First-principles data

When PtNiGe2 (platinum nickel germanide) (space group Pmn21) is calculated with optB88-vdW, the computed band gap is 0.00 eV.